Relaxed structures from a DFT study of interstitial H in amorphous In-Ga-Mg oxide (In:Ga:Mg = 1:1:1)

They can include metastable forms and reference structures, such as a clean host or a free molecule. Learned potentials proposed many of the starting structures, and made any amorphous part.

A periodic cell (Ga22HIn22Mg22O88, charge +1), relaxed in r2SCAN:
155
Lattice="12.4633 0 0 0 12.4633 0 0 0 12.4633" pbc="T T T"
O 10.795 9.887 0.118
In 4.217 11.433 0.149
Mg 9.195 3.848 0.223
O 6.321 11.241 0.196
O 8.498 0.85 0.619
Ga 11.707 0.857 0.883
O 4.486 9.474 0.942
Mg 6.628 9.453 0.921
O 0.58 11.708 0.875
O 10.713 2.586 1.132
O 0.258 5.255 1.06
Mg 8.417 7.216 1.132
O 0.458 8.138 1.201
O 0.717 1.82 1.451
O 5.713 1.468 1.611
Mg 1.977 6.204 1.687
O 2.776 4.338 1.782
O 6.07 4.757 1.755
O 3.292 12.155 1.832
In 7.115 12.269 1.91
Mg 11.675 6.699 1.996
Mg 9.968 9.871 1.988
Ga 9.351 1.636 2.137
O 3.726 7.25 2.104
In 0.604 10.013 2.083
Ga 1.636 0.424 2.191
In 12.334 3.595 2.235
O 9.96 7.845 2.183
O 6.846 7.949 2.198
O 8.059 10.385 2.22
O 10.6 0.15 2.292
O 8.594 3.43 2.267
Ga 3.976 9.036 2.658
In 5.51 6.409 2.775
In 6.609 3.021 2.9
O 10.979 5.061 3.124
O 2.302 9.465 3.289
In 4.309 0.696 3.388
O 8.048 1.091 3.403
O 11.378 10.082 3.35
O 1.026 6.587 3.464
O 2.417 1.6 3.582
Mg 2.851 3.66 3.574
O 0.816 11.885 3.595
O 5.881 11.921 3.739
In 7.146 9.397 3.826
O 4.823 2.674 3.941
O 8.404 6.215 3.873
Ga 11.387 11.99 3.876
Ga 9.717 7.495 3.99
In 9.265 4.294 4.088
O 5.074 9.247 4.134
O 0.784 3.687 4.169
H 7.533 6.465 4.33
Ga 1.856 7.898 4.395
O 11.508 1.268 4.726
O 6.047 6.639 4.736
In 12.202 5.457 4.928
O 11.243 7.359 4.886
O 8.915 8.92 4.883
Mg 1.826 10.864 4.908
O 7.426 3.635 4.984
Mg 7.248 0.325 5.081
In 0.978 1.792 5.129
Mg 11.517 9.255 5.322
O 3.342 4.458 5.361
O 3.459 11.779 5.41
O 3.202 7.387 5.468
O 1.024 9.182 5.49
Mg 5.151 10.801 5.464
O 10.516 11.338 5.505
O 7.27 10.836 5.605
O 10.391 4.519 5.846
Mg 6.377 5.144 5.857
Mg 5.023 7.905 5.895
In 4.3 2.727 5.987
Ga 9.006 10.433 6.015
Mg 10.399 0.815 6.229
O 5.766 1.134 6.37
O 8.501 0.88 6.611
O 2.482 1.854 6.629
O 0.963 12.002 6.738
O 0.673 5.772 6.804
In 2.854 5.797 6.844
Ga 2.745 0.007 6.994
In 7.416 2.653 6.964
O 7.794 5.793 7.038
O 5.252 9.543 7.006
O 5.58 3.902 7.149
Ga 9.438 5.057 7.323
O 11.564 8.977 7.334
In 1.129 8.802 7.55
O 5.214 6.895 7.778
O 9.023 10.376 7.867
Mg 6.849 10.081 8.023
O 10.974 0.925 8.056
Ga 5.689 0.616 8.193
O 8.931 3.488 8.221
O 2.545 7.434 8.18
O 4.005 12.327 8.333
Ga 12.236 5.407 8.367
Ga 0.014 12.365 8.369
O 10.473 5.971 8.525
Ga 6.735 6.187 8.502
Mg 8.863 0.028 8.566
Mg 4.266 8.7 8.567
O 2.401 10.079 8.55
O 12.268 3.574 8.73
Ga 10.624 9.698 8.688
O 6.921 11.897 8.747
O 2.996 4.738 8.808
O 6.338 2.148 9
Mg 10.563 2.606 9.182
In 4.827 3.72 9.242
O 1.353 0.735 9.374
In 1.629 2.918 9.385
O 11.69 11.048 9.404
O 7.856 7.17 9.615
O 3.51 2.179 9.714
O 6.512 4.831 9.788
Mg 7.852 3.098 9.912
O 0.452 6.144 9.927
O 6.121 9.513 9.855
Ga 3.203 0.362 9.966
O 9.05 1.492 10.002
In 2.495 6.468 10.054
O 10.162 8.667 10.135
Ga 2.263 9.77 10.346
In 9.637 6.36 10.513
O 3.449 8.375 10.6
Mg 6.611 11.357 10.653
Ga 6.803 8.106 10.787
O 8.673 11.324 10.808
O 10.32 4.196 10.945
O 4.969 0.335 11.051
O 0.647 9.432 11.109
O 2.755 11.39 11.113
O 1.495 3.675 11.371
Ga 9.366 9.739 11.392
Mg 12.224 11.211 11.411
Ga 9.341 0.483 11.489
In 12.224 4.917 11.538
O 11.162 0.384 11.684
O 4.609 3.795 11.7
O 7.4 3.173 11.841
O 5.756 7.088 11.894
O 11.069 6.813 12.007
In 5.703 1.997 12.065
In 6.406 5.089 12.067
O 2.801 6.12 12.107
Ga 11.97 8.385 12.057
O 8.015 8.711 12.147
O 8.442 5.737 12.341
Ga 2.925 4.241 12.437
Mg 3.994 7.71 12.433

A periodic cell (Ga22HIn22Mg22O88, charge +1), relaxed in HSE06:
155
Lattice="12.4633 0 0 0 12.4633 0 0 0 12.4633" pbc="T T T"
O 10.785 9.881 0.108
In 4.228 11.428 0.142
Mg 9.196 3.861 0.206
O 6.318 11.248 0.208
O 8.512 0.854 0.623
Ga 11.704 0.873 0.89
O 4.487 9.472 0.935
Mg 6.64 9.46 0.92
O 0.578 11.713 0.884
O 10.713 2.606 1.125
O 0.238 5.297 1.079
Mg 8.432 7.221 1.113
O 0.44 8.165 1.238
O 0.705 1.828 1.472
O 5.736 1.494 1.605
Mg 1.989 6.2 1.692
O 2.764 4.345 1.784
O 6.087 4.77 1.755
O 3.3 12.206 1.785
In 7.128 12.279 1.902
Mg 9.973 9.85 1.983
Ga 9.352 1.653 2.131
Mg 11.732 6.733 2.13
O 3.748 7.242 2.102
In 0.61 10.035 2.098
Ga 1.639 0.433 2.187
In 12.327 3.617 2.217
O 9.961 7.835 2.189
O 6.868 7.957 2.198
O 8.07 10.398 2.213
O 10.62 0.201 2.321
O 8.605 3.441 2.278
Ga 3.989 9.026 2.649
In 5.539 6.422 2.764
In 6.623 3.042 2.894
O 10.985 5.052 3.151
In 4.341 0.752 3.303
O 2.314 9.452 3.278
O 11.378 10.1 3.339
O 8.038 1.106 3.386
O 1.04 6.584 3.473
O 2.439 1.6 3.572
Mg 2.841 3.676 3.571
O 0.833 11.876 3.588
O 5.861 11.945 3.707
In 7.157 9.421 3.809
O 4.837 2.701 3.929
O 8.399 6.216 3.907
Ga 11.402 11.998 3.885
Ga 9.696 7.503 3.995
O 0.774 3.689 4.144
In 9.261 4.307 4.093
O 5.096 9.241 4.115
H 7.523 6.458 4.349
Ga 1.874 7.894 4.398
O 6.039 6.609 4.73
O 11.556 1.243 4.781
O 11.259 7.367 4.825
In 12.191 5.444 4.938
O 8.901 8.921 4.885
Mg 1.845 10.845 4.887
O 7.439 3.627 4.987
Mg 7.238 0.338 5.059
In 1.003 1.825 5.108
Mg 11.524 9.254 5.314
O 3.296 4.424 5.38
O 3.456 11.718 5.443
O 3.212 7.368 5.467
O 1.032 9.175 5.481
Mg 5.157 10.791 5.452
O 7.274 10.854 5.542
O 10.508 11.332 5.492
O 10.371 4.536 5.847
Mg 6.383 5.125 5.854
Mg 5.035 7.885 5.894
In 4.293 2.711 5.964
Ga 8.992 10.445 6.001
Mg 10.409 0.789 6.247
O 5.767 1.132 6.358
O 8.502 0.881 6.599
O 2.491 1.809 6.586
O 0.655 5.709 6.797
In 2.821 5.785 6.838
O 0.97 11.939 6.814
In 7.408 2.641 6.953
O 5.282 9.529 7
Ga 2.741 12.437 6.991
O 5.567 3.882 7.126
O 7.777 5.781 7.051
Ga 9.421 5.047 7.33
O 11.575 8.991 7.327
In 1.134 8.859 7.546
O 5.203 6.898 7.787
O 9.014 10.387 7.847
O 10.962 0.902 8.075
Mg 6.844 10.067 8.062
Ga 5.687 0.605 8.174
O 8.913 3.474 8.213
O 2.494 7.424 8.158
O 3.995 12.357 8.34
Ga 12.23 5.369 8.37
Ga 0.016 12.366 8.404
O 10.471 5.945 8.524
Ga 6.713 6.177 8.507
Mg 4.233 8.682 8.532
Mg 8.849 0.039 8.557
O 2.442 10.047 8.57
O 12.266 3.541 8.734
Ga 10.616 9.711 8.67
O 6.914 11.894 8.748
O 2.995 4.741 8.812
O 6.325 2.143 8.971
Mg 10.55 2.595 9.172
In 4.811 3.707 9.21
O 1.342 0.744 9.423
O 11.693 11.032 9.418
In 1.605 2.916 9.455
O 7.838 7.136 9.63
O 3.491 2.196 9.745
O 6.473 4.814 9.78
Mg 7.827 3.083 9.9
O 0.468 6.097 9.916
O 6.147 9.52 9.885
Ga 3.203 0.372 9.975
O 9.044 1.494 10.006
In 2.491 6.464 10.038
O 10.105 8.684 10.092
Ga 2.275 9.758 10.364
In 9.636 6.359 10.497
O 3.447 8.348 10.589
Mg 6.618 11.366 10.662
Ga 6.81 8.099 10.797
O 8.668 11.333 10.824
O 10.331 4.222 10.957
O 4.974 0.353 11.069
O 0.663 9.436 11.14
O 2.79 11.376 11.105
O 1.47 3.685 11.413
Ga 9.362 9.74 11.377
Mg 12.211 11.203 11.425
Ga 9.344 0.486 11.489
In 12.216 4.955 11.56
O 11.158 0.378 11.701
O 4.604 3.801 11.729
O 7.388 3.172 11.828
O 11.078 6.842 11.938
O 5.763 7.078 11.897
In 5.684 2.016 12.068
In 6.409 5.086 12.061
O 2.791 6.125 12.098
Ga 11.978 8.394 12.093
O 8.019 8.714 12.148
O 8.438 5.74 12.331
Ga 2.922 4.255 12.441
Mg 4.003 7.697 12.421

A periodic cell (Ga22HIn22Mg22O88, charge -1), relaxed in r2SCAN:
155
Lattice="12.4633 0 0 0 12.4633 0 0 0 12.4633" pbc="T T T"
In 4.22 11.412 0.141
Mg 9.208 3.843 0.191
O 10.722 9.847 0.17
O 6.336 11.217 0.242
O 8.481 0.795 0.641
O 0.582 11.733 0.847
Ga 11.712 0.875 0.857
O 4.48 9.463 0.915
Mg 6.622 9.419 1.001
O 10.719 2.596 1.07
O 0.22 5.337 1.091
Mg 8.404 7.165 1.109
O 0.385 8.147 1.304
O 0.741 1.832 1.394
O 5.737 1.457 1.65
O 6.071 4.713 1.696
Mg 1.985 6.195 1.67
O 2.727 4.306 1.775
O 3.311 12.195 1.812
O 3.706 7.244 2.037
In 7.112 12.21 1.996
Ga 9.347 1.641 2.113
Mg 9.901 9.764 2.086
In 0.578 10.068 2.087
Ga 1.65 0.451 2.179
O 8.607 3.422 2.238
In 12.377 3.596 2.189
O 6.831 7.833 2.189
O 9.883 7.759 2.243
O 10.635 0.228 2.301
Mg 11.748 6.751 2.342
O 7.981 10.279 2.367
Ga 3.948 9.016 2.622
In 5.468 6.333 2.766
In 6.623 3.031 2.908
O 11.05 4.962 3.153
O 2.277 9.472 3.256
O 11.363 10.154 3.324
In 4.304 0.75 3.411
O 8.075 1.078 3.413
O 1.156 6.519 3.495
O 2.417 1.621 3.564
Mg 2.834 3.698 3.597
O 0.816 11.921 3.577
O 5.868 12.004 3.81
O 4.798 2.767 3.934
Ga 11.385 12.053 3.893
In 7.196 9.119 3.988
O 0.797 3.66 4.139
In 9.343 4.255 4.071
O 8.346 6.099 4.124
Ga 9.617 7.359 4.069
O 5.032 9.26 4.061
Ga 1.837 7.935 4.389
O 11.347 7.264 4.585
O 11.549 1.352 4.736
O 5.348 6.232 4.755
O 9.322 9.033 4.888
Mg 1.778 10.891 4.921
O 7.5 3.589 4.953
In 12.293 5.379 4.981
Mg 7.257 0.354 5.126
In 1.029 1.813 5.167
Mg 11.401 9.159 5.221
Mg 6.946 5.497 5.413
H 7.004 8.084 5.443
O 0.904 9.22 5.407
Mg 5.152 10.783 5.385
O 3.45 11.772 5.373
O 3.051 4.402 5.466
O 10.493 11.517 5.497
O 3.058 7.618 5.669
O 7.296 10.86 5.667
Mg 5.014 7.905 5.829
O 10.454 4.491 5.886
In 4.351 2.898 5.991
Ga 9.056 10.508 6.002
Mg 10.394 0.943 6.231
O 5.753 1.214 6.373
O 8.491 0.981 6.641
O 2.567 1.864 6.623
O 0.99 12.071 6.706
O 0.692 5.917 6.836
In 3.005 5.863 6.882
Ga 2.797 0.03 6.955
In 7.377 2.761 6.959
O 5.173 9.585 6.982
O 7.856 5.797 7.073
O 5.615 4.014 7.193
O 11.54 8.925 7.286
Ga 9.491 5.04 7.35
In 1.133 8.678 7.426
O 5.147 6.925 7.818
Mg 6.82 10.112 7.92
O 9.071 10.455 7.859
O 10.99 0.948 8.066
Ga 5.694 0.625 8.165
O 8.941 3.497 8.251
O 2.544 7.422 8.257
O 4.009 12.32 8.334
Ga 0.027 12.365 8.344
Ga 12.276 5.431 8.377
Ga 6.661 6.117 8.441
Mg 8.854 0.058 8.531
O 10.508 5.991 8.529
Mg 4.237 8.72 8.538
O 2.277 10.043 8.525
Ga 10.64 9.7 8.649
O 12.285 3.585 8.677
O 6.916 11.9 8.732
O 3.002 4.721 8.844
O 6.324 2.137 9.019
Mg 10.574 2.625 9.218
In 4.819 3.683 9.249
O 1.337 0.741 9.383
In 1.622 2.926 9.403
O 11.735 11.026 9.381
O 7.793 7.131 9.575
O 3.488 2.16 9.769
O 6.5 4.801 9.791
O 6.114 9.519 9.817
Mg 7.844 3.077 9.912
Ga 3.186 0.343 9.958
O 9.05 1.48 10.011
O 0.473 6.128 9.953
In 2.512 6.454 10.085
O 10.091 8.694 10.086
Ga 2.188 9.744 10.322
In 9.595 6.384 10.459
O 3.412 8.393 10.627
Mg 6.605 11.335 10.646
Ga 6.768 8.097 10.748
O 8.646 11.311 10.829
O 10.334 4.174 10.916
O 4.983 0.31 11.068
O 2.756 11.36 11.084
O 0.624 9.422 11.213
O 1.454 3.677 11.393
Ga 9.33 9.717 11.397
Mg 12.21 11.201 11.402
Ga 9.314 0.462 11.498
In 12.191 4.967 11.574
O 11.138 0.358 11.677
O 4.6 3.751 11.716
O 7.408 3.142 11.837
O 5.72 7.054 11.831
O 11.027 6.828 11.918
In 6.399 5.07 12.038
In 5.72 1.965 12.102
O 2.808 6.091 12.119
O 7.969 8.687 12.144
Ga 11.927 8.37 12.157
O 8.437 5.713 12.291
Ga 2.916 4.209 12.433
Mg 3.992 7.703 12.429

A periodic cell (Ga22HIn22Mg22O88, charge -1), relaxed in HSE06:
155
Lattice="12.4633 0 0 0 12.4633 0 0 0 12.4633" pbc="T T T"
In 4.233 11.417 0.143
Mg 9.204 3.847 0.186
O 10.715 9.845 0.171
O 6.333 11.221 0.259
O 8.494 0.79 0.647
Ga 11.706 0.878 0.869
O 4.468 9.463 0.905
O 0.579 11.728 0.86
Mg 6.624 9.423 1.006
O 10.715 2.602 1.072
O 0.217 5.343 1.09
Mg 8.399 7.17 1.111
O 0.368 8.166 1.311
O 0.728 1.831 1.411
O 5.756 1.473 1.642
O 6.091 4.728 1.7
Mg 1.988 6.192 1.677
O 2.738 4.323 1.773
O 3.317 12.23 1.782
O 3.717 7.239 2.027
In 7.121 12.213 1.997
Ga 9.343 1.645 2.112
Mg 9.902 9.753 2.096
In 0.571 10.072 2.098
Ga 1.649 0.45 2.176
O 8.61 3.421 2.246
In 12.366 3.605 2.172
O 6.833 7.84 2.19
O 9.883 7.754 2.246
O 10.65 0.26 2.331
Mg 11.755 6.756 2.347
O 7.984 10.283 2.372
Ga 3.943 9.008 2.611
In 5.478 6.343 2.759
In 6.629 3.045 2.902
O 11.046 4.961 3.151
O 2.272 9.457 3.249
O 11.365 10.161 3.329
In 4.324 0.777 3.357
O 8.067 1.082 3.405
O 1.146 6.529 3.492
O 2.433 1.619 3.55
Mg 2.836 3.703 3.582
O 0.827 11.914 3.575
O 5.854 12.015 3.792
O 4.81 2.77 3.92
Ga 11.398 12.058 3.908
In 7.187 9.13 3.982
O 5.033 9.264 4.04
O 0.792 3.666 4.107
In 9.333 4.272 4.063
O 8.358 6.109 4.133
Ga 9.62 7.37 4.072
Ga 1.838 7.93 4.395
O 11.345 7.261 4.596
O 5.375 6.236 4.738
O 11.592 1.333 4.785
O 7.502 3.597 4.948
O 9.33 9.034 4.896
Mg 1.788 10.88 4.91
In 12.267 5.367 4.962
Mg 7.25 0.355 5.114
In 1.053 1.847 5.14
Mg 11.407 9.152 5.23
Mg 6.958 5.503 5.41
H 7.016 8.093 5.428
O 0.918 9.214 5.421
Mg 5.149 10.773 5.374
O 3.446 11.736 5.387
O 3.056 4.384 5.453
O 10.477 11.524 5.488
O 3.074 7.573 5.641
O 7.297 10.864 5.631
Mg 5.017 7.88 5.835
O 10.429 4.493 5.874
In 4.353 2.887 5.966
Ga 9.047 10.512 5.995
Mg 10.399 0.929 6.244
O 5.758 1.212 6.363
O 8.49 0.988 6.633
O 2.574 1.84 6.578
O 0.67 5.794 6.818
O 1.005 12.014 6.768
Ga 2.798 0.015 6.947
In 7.37 2.759 6.944
In 2.91 5.842 6.858
O 5.179 9.576 6.977
O 7.843 5.794 7.083
O 5.602 3.983 7.18
Ga 9.476 5.034 7.347
O 11.547 8.95 7.3
In 1.127 8.78 7.459
O 5.153 6.943 7.848
O 9.068 10.469 7.849
Mg 6.799 10.106 7.949
O 10.986 0.938 8.075
Ga 5.697 0.626 8.152
O 8.926 3.49 8.242
O 2.475 7.414 8.219
O 4.006 12.353 8.333
Ga 12.265 5.387 8.38
Ga 0.033 12.376 8.368
Mg 8.837 0.07 8.519
O 10.504 5.961 8.532
Ga 6.658 6.126 8.455
Mg 4.201 8.7 8.504
O 2.34 10.03 8.559
O 12.282 3.551 8.713
Ga 10.627 9.722 8.653
O 6.909 11.901 8.732
O 2.998 4.726 8.838
O 6.318 2.136 9.003
Mg 10.56 2.613 9.208
In 4.811 3.682 9.215
O 1.338 0.75 9.418
O 11.745 11.025 9.39
In 1.611 2.923 9.461
O 7.801 7.105 9.604
O 3.485 2.177 9.781
O 6.473 4.795 9.786
O 6.147 9.526 9.841
Mg 7.826 3.067 9.901
O 0.483 6.087 9.941
Ga 3.195 0.354 9.962
O 9.048 1.48 10.015
In 2.507 6.454 10.059
O 10.073 8.714 10.078
Ga 2.214 9.744 10.355
In 9.603 6.369 10.466
O 3.411 8.365 10.611
Mg 6.613 11.342 10.656
Ga 6.78 8.094 10.758
O 8.644 11.315 10.847
O 10.34 4.199 10.934
O 4.992 0.327 11.086
O 2.789 11.361 11.087
O 0.636 9.431 11.22
O 1.448 3.677 11.425
Ga 9.325 9.719 11.401
Mg 12.205 11.201 11.411
Ga 9.317 0.463 11.5
In 12.196 4.979 11.577
O 11.136 0.352 11.695
O 4.603 3.758 11.738
O 7.401 3.144 11.827
O 5.731 7.048 11.834
O 11.047 6.844 11.884
In 6.404 5.07 12.035
In 5.708 1.984 12.105
O 2.8 6.096 12.098
Ga 11.928 8.385 12.163
O 7.971 8.691 12.154
O 8.436 5.716 12.3
Ga 2.922 4.227 12.434
Mg 4 7.69 12.416

A periodic cell (Ga22HIn22Mg22O88, charge +1), relaxed in r2SCAN:
155
Lattice="12.4633 0 0 0 12.4633 0 0 0 12.4633" pbc="T T T"
Mg 4.023 7.693 0.023
Ga 2.926 4.308 0.058
O 10.802 9.838 0.14
Mg 9.176 3.809 0.183
O 6.326 11.172 0.186
In 4.229 11.364 0.155
O 8.519 0.841 0.584
Ga 11.739 0.836 0.85
Mg 6.629 9.386 0.941
O 0.601 11.681 0.86
O 4.529 9.419 1.017
O 10.737 2.557 1.067
O 0.264 5.236 1.093
Mg 8.448 7.128 1.17
O 0.456 8.092 1.224
O 0.75 1.807 1.446
O 5.723 1.429 1.575
Mg 1.856 6.36 1.639
O 3.311 12.145 1.816
O 2.894 4.504 1.931
O 5.988 4.787 1.897
In 7.13 12.26 1.853
Mg 9.964 9.773 2.004
Ga 9.375 1.611 2.098
Mg 11.668 6.688 2.133
O 3.641 7.214 2.14
In 0.61 9.995 2.093
Ga 1.641 0.379 2.179
O 8.635 3.409 2.206
In 12.275 3.547 2.231
O 8.075 10.375 2.187
O 10.63 0.149 2.259
O 9.945 7.773 2.252
O 6.965 7.953 2.344
Ga 4.035 8.924 2.735
In 6.649 2.998 2.831
H 6.563 7.277 2.932
O 11.029 5.007 3.136
In 4.511 5.585 3.176
O 2.331 9.46 3.296
O 11.367 10.066 3.339
In 4.327 0.649 3.397
O 8.067 1.08 3.359
O 0.993 6.598 3.494
O 2.395 1.504 3.603
Mg 2.641 3.474 3.557
O 0.802 11.848 3.579
O 5.938 11.905 3.727
O 4.801 2.672 3.827
In 7.177 9.579 3.88
Ga 11.37 11.975 3.859
In 9.325 4.246 4.047
O 8.402 6.095 4.06
Ga 9.613 7.402 4.079
O 0.739 3.603 4.184
O 5.117 9.291 4.181
Ga 1.787 7.943 4.407
O 5.666 6.589 4.531
O 11.471 1.268 4.68
O 7.46 3.586 4.916
O 11.222 7.32 4.878
O 8.943 8.964 4.904
Mg 1.868 10.876 4.882
O 3.4 4.641 5.036
In 12.207 5.419 4.962
Mg 7.276 0.396 5.077
In 0.945 1.696 5.181
Mg 7.005 5.527 5.314
Mg 11.463 9.224 5.298
O 3.494 11.818 5.381
O 3.116 7.49 5.526
O 0.972 9.253 5.486
Mg 5.172 10.825 5.511
O 10.524 11.369 5.509
O 7.303 10.91 5.655
Mg 4.995 7.906 5.845
In 4.418 2.927 5.853
O 10.426 4.452 5.867
Ga 9.037 10.461 6.056
Mg 10.385 0.866 6.217
O 5.771 1.201 6.305
O 2.617 2.02 6.519
O 8.495 0.972 6.62
O 1.015 12.257 6.671
O 0.746 5.687 6.803
In 2.938 5.826 6.816
Ga 2.835 0.187 6.919
In 7.401 2.787 6.932
O 7.851 5.846 7.023
O 5.283 9.54 7.01
O 5.59 4.039 7.113
Ga 9.489 5.08 7.324
O 11.549 8.973 7.33
In 1.122 8.802 7.538
O 5.157 6.923 7.79
O 9.05 10.426 7.899
O 10.982 0.958 8.049
Mg 6.871 10.074 8.048
Ga 5.735 0.643 8.112
O 8.921 3.545 8.245
O 2.515 7.428 8.194
O 4.026 12.408 8.293
Ga 12.299 5.378 8.381
Ga 6.678 6.126 8.429
Ga 0.048 12.442 8.364
Mg 8.84 0.093 8.528
O 10.541 5.972 8.522
O 2.398 10.077 8.541
Mg 4.272 8.69 8.552
Ga 10.652 9.73 8.699
O 6.919 11.908 8.734
O 12.303 3.558 8.797
O 2.992 4.732 8.776
O 6.35 2.172 8.936
Mg 10.552 2.642 9.201
In 4.83 3.713 9.156
O 1.409 0.776 9.362
O 11.795 11.053 9.361
In 1.665 2.941 9.489
O 7.837 7.113 9.581
O 6.458 4.833 9.787
O 3.552 2.206 9.854
Mg 7.819 3.12 9.915
O 6.167 9.496 9.868
Ga 3.253 0.36 9.966
O 9.043 1.504 10.003
O 0.491 6.109 9.954
In 2.522 6.475 10.062
O 10.163 8.686 10.129
Ga 2.265 9.751 10.335
In 9.617 6.339 10.487
O 3.471 8.372 10.62
Mg 6.621 11.347 10.65
Ga 6.822 8.059 10.779
O 8.68 11.3 10.828
O 10.314 4.185 10.932
O 4.989 0.289 11.048
O 0.662 9.394 11.132
O 2.772 11.37 11.099
Ga 9.358 9.71 11.419
Mg 12.252 11.179 11.395
Ga 9.362 0.463 11.462
O 1.507 3.683 11.481
In 12.208 4.918 11.563
O 11.187 0.351 11.653
O 7.345 3.169 11.843
O 4.585 3.83 11.831
O 5.778 7.094 11.933
In 5.633 1.998 12.036
O 11.05 6.79 11.979
O 2.773 6.153 12.139
Ga 11.965 8.35 12.069
In 6.362 5.086 12.197
O 8.033 8.646 12.179
O 8.424 5.689 12.351

A periodic cell (Ga22HIn22Mg22O88, charge +1), relaxed in HSE06:
155
Lattice="12.4633 0 0 0 12.4633 0 0 0 12.4633" pbc="T T T"
Mg 4.028 7.682 0.007
Ga 2.93 4.319 0.068
O 10.79 9.834 0.137
Mg 9.175 3.817 0.179
O 6.318 11.181 0.197
In 4.235 11.362 0.152
O 8.526 0.842 0.592
Ga 11.734 0.845 0.86
Mg 6.635 9.396 0.94
O 0.599 11.683 0.869
O 4.53 9.415 1.007
O 10.735 2.567 1.075
O 0.249 5.255 1.106
Mg 8.457 7.138 1.156
O 0.442 8.106 1.243
O 0.737 1.812 1.463
O 5.743 1.443 1.577
Mg 1.856 6.358 1.645
O 3.315 12.18 1.784
O 2.894 4.516 1.94
O 5.991 4.783 1.904
In 7.137 12.265 1.854
Mg 9.962 9.762 2.005
Ga 9.372 1.619 2.099
O 3.645 7.206 2.14
In 0.607 10.004 2.093
Ga 1.642 0.387 2.176
O 8.642 3.413 2.219
In 12.267 3.56 2.225
Mg 11.692 6.709 2.206
O 8.074 10.381 2.19
O 10.641 0.18 2.283
O 9.943 7.769 2.255
O 6.977 7.954 2.34
Ga 4.042 8.914 2.722
In 6.663 3.007 2.835
H 6.576 7.276 2.918
O 11.032 5.005 3.152
In 4.517 5.58 3.169
In 4.346 0.684 3.34
O 2.334 9.449 3.279
O 11.372 10.077 3.328
O 8.059 1.086 3.352
O 0.999 6.594 3.503
O 2.412 1.507 3.594
Mg 2.621 3.488 3.56
O 0.815 11.847 3.577
O 5.918 11.919 3.708
O 4.82 2.68 3.82
In 7.181 9.578 3.871
Ga 11.381 11.978 3.867
In 9.317 4.269 4.049
O 8.4 6.107 4.085
Ga 9.606 7.412 4.081
O 0.724 3.592 4.175
O 5.129 9.284 4.163
Ga 1.798 7.941 4.403
O 5.661 6.573 4.529
O 11.499 1.244 4.722
O 11.234 7.329 4.84
Mg 1.898 10.852 4.84
O 7.472 3.59 4.92
O 8.93 8.963 4.903
O 3.393 4.631 5.039
In 12.194 5.409 4.966
Mg 7.269 0.396 5.065
In 0.964 1.693 5.173
Mg 6.999 5.524 5.325
Mg 11.475 9.228 5.293
O 3.488 11.783 5.398
O 3.117 7.477 5.525
O 0.986 9.253 5.478
Mg 5.173 10.817 5.496
O 10.518 11.354 5.498
O 7.304 10.914 5.614
In 4.418 2.916 5.831
Mg 4.997 7.889 5.844
O 10.41 4.471 5.863
Ga 9.025 10.462 6.047
Mg 10.393 0.837 6.234
O 5.776 1.195 6.296
O 2.633 2.002 6.482
O 8.497 0.967 6.612
O 1.014 12.283 6.72
O 0.73 5.636 6.797
In 2.898 5.812 6.8
Ga 2.838 0.175 6.91
In 7.401 2.774 6.92
O 7.843 5.846 7.034
O 5.292 9.535 7.003
O 5.587 4.013 7.088
Ga 9.476 5.075 7.326
O 11.565 8.99 7.327
In 1.127 8.826 7.529
O 5.165 6.933 7.797
O 9.048 10.435 7.885
Ga 5.734 0.636 8.097
O 10.972 0.952 8.066
Mg 6.856 10.066 8.073
O 8.908 3.536 8.236
O 2.479 7.412 8.172
O 4.017 12.434 8.298
Ga 0.053 0.003 8.394
Ga 12.296 5.343 8.385
Ga 6.674 6.126 8.438
Mg 8.824 0.104 8.524
O 10.542 5.943 8.526
Mg 4.24 8.671 8.518
O 2.415 10.046 8.548
Ga 10.652 9.749 8.688
O 6.91 11.904 8.736
O 12.307 3.528 8.808
O 2.996 4.736 8.767
O 6.348 2.168 8.907
In 4.824 3.704 9.109
Mg 10.541 2.637 9.194
O 1.402 0.788 9.424
O 11.803 11.058 9.365
In 1.655 2.942 9.544
O 7.836 7.082 9.607
O 6.428 4.817 9.771
O 3.551 2.227 9.854
Mg 7.797 3.111 9.904
O 0.509 6.065 9.947
O 6.193 9.498 9.891
Ga 3.26 0.375 9.975
O 9.038 1.508 10.008
In 2.523 6.466 10.045
O 10.137 8.712 10.103
Ga 2.271 9.744 10.344
In 9.621 6.326 10.483
O 3.461 8.348 10.602
Mg 6.625 11.351 10.659
Ga 6.83 8.051 10.788
O 8.673 11.309 10.845
O 10.327 4.204 10.95
O 4.987 0.315 11.069
O 2.813 11.355 11.088
O 0.67 9.405 11.153
Ga 9.353 9.713 11.409
Mg 12.241 11.18 11.399
Ga 9.36 0.467 11.466
O 1.499 3.69 11.513
In 12.21 4.94 11.578
O 11.18 0.347 11.673
O 7.337 3.173 11.834
O 4.588 3.829 11.876
O 11.063 6.809 11.928
O 5.78 7.079 11.927
In 5.626 2.014 12.051
O 2.767 6.154 12.129
Ga 11.966 8.362 12.088
In 6.365 5.082 12.208
O 8.032 8.652 12.181
O 8.42 5.689 12.356
